PBEsol gives the (100) facet of LaZrTe₃ in C2/m, No. 12 (12.6 Å film) a work function Φ of 3.91 eV.

HSE06 gives YScAs in P4/nmm a DOS within ~0.2 eV of EF of 0.579 states/eV per atom.

HSE06 predicts that the (100) facet of Ag₄Al₅ in P1̄, No. 2 (8.1 Å film) has a work function Φ of 4.09 eV.

LAK gives Pb7Se3Te4 in Cm a computed largest eigenvalue gap in the neighborhood of the Fermi level of 1.040 eV and a computed HOMO-LUMO gap of 1.040 eV.

r2SCAN gives HfZr₂SnO₈ in P4̄2m, No. 111 a crystal density of 7.538 g/cm³, a mean nearest-neighbour (NN) spacing of 2.052 Å, a unit cell dimension a of 5.125 Å, a unit-cell edge length c of 5.096 Å, a Zr–neighbour distance averaged over the 8 closest atoms of 2.220 Å and a Hf–neighbour distance averaged over the 8 closest atoms of 2.208 Å.

rev-vdW-DF2 predicts that a neutral Ir vacancy (site 1 of 3) in Ca2Ir5B4 in Fmmm (44-atom cell) has a DOS within ~0.4 eV of EF of 0.223 states/eV per atom.

PBEsol predicts that Cs2Ca2H2ClF3 in Fmmm has an average electronic part of the relative permittivity of 2.873 and an isotropically averaged refractive index n(λ → ∞) of 1.695.

HSE06 predicts that a neutral Cu-on-Ti antisite in ZrTiPd2Cu2Al2 in P-4m2 (32-atom cell, from the pure elements) (remark: doubtful: it includes the strain energy of another functional's geometry) has a ΔEf of 1.58 eV.

As measured, KNbO3 (Amm2) has a = 4.007 Å (perovskite, on the paper's own axes). r2SCAN gives KNbO₃ (potassium niobate) in Amm2, No. 38 a unit cell dimension a of 3.967 Å, a b-axis length of 5.715 Å and a unit-cell edge length c of 5.741 Å.

AM05 gives Hf on the Ca site in lakargiite (calcium zirconate) (1 in 8) (remark: doubtful: it includes the strain energy of another functional's geometry) a substitutional energy of 3.08 eV.

r2SCAN predicts that Ta₄FeZn in P4/mcc, No. 124 has a computed band-gap energy of 0.00 eV.

mBEEF predicts that the (100) surface of SrTe2 in I4/mcm (10.4 Å film) has an IP of 5.22 eV.